First-principles data

1. Nb (Im-3m), Hf on Nb's site at the top of the slip by 1/2[1-11] on (110): r²SCAN (remark: not checked against measurements) E_seg at the site nearest the fault plane, negative for binding -0.188 eV, Δγ per 1% of sites (dilute random solution estimate) -6.3 mJ/m²
2. clean Mo(110), Ti atom (bonded to 4 Cl, and to 2 Mo of the surface) of intact adsorbed TiCl4, 0.89 nm⁻² coverage: r2SCAN ΔSCF on r2SCAN+rVV10 geometries (remark: not checked against measurements; partly dissociated, with a bond stretched by over 18%; at best metastable, as a reacted form is lower; less sure for a transition metal in a compound) Ti 2p3/2 BE shift from Ti with 4 bonded Cl neighbors in TiCl4 vapor (WF of the adsorbate-free surface added) -6.18 eV, initial-state Ti 2p3/2 CLS vs Ti bonded to 4 Cl in TiCl4(g), after adding Φ of the adsorbate-free surface -2.37 eV, screening contribution to the Ti 2p3/2 binding energy shift with respect to Ti bound to 4 Cl in gaseous TiCl4, with the work function of the adsorbate-free surface added -3.81 eV